DFT results

Task: estimate the DFT (LDA) result for a neutral Sb vacancy defect (site 1 of 6) in In5AlSb6 (#6) (simulation box of 24 atoms).
Answer: avg. 1NN radial relaxation around the defect (+ outward, − inward) -0.296 Å and max. displacement of host atoms 0.904 Å